First-principles data

Calculations on aqueous [Cd(C2H3O2)2(H2O)3] (pentagonal bipyramidal, singlet, ligand bound by 4 carboxyl O; ligand, in any protonation state: acetate) with B3LYP-D4/C-PCM with 12 explicit outer waters yield a ⟨r(Cd–O_carboxyl)⟩ of 2.457 angstrom, an average Cd–Ow bond distance of 2.337 angstrom, a number of H-bonds donated to outer-shell waters of 6 and a count of accepted hydrogen bonds from outer-sphere water of 7.